Task: estimate the r2SCAN result for Ag2CdTiTe4 (I-42m).
Answer: theoretical direct band gap 0.91 eV

Task: estimate the r2SCAN result for NbZnMgO2F3 (No. 31).
Answer: bulk modulus B_0 126 GPa

Q: What does r2SCAN give for the WYBaKO6 (110) surface (No. 216)?
A: The surface energy γ is 1.26 J m⁻².

Q: What does strained cells' stresses (r²SCAN+rVV10) give for Bi2TeS2 (No. 160)?
A: The AMSET input longitudinal modulus is 62 GPa.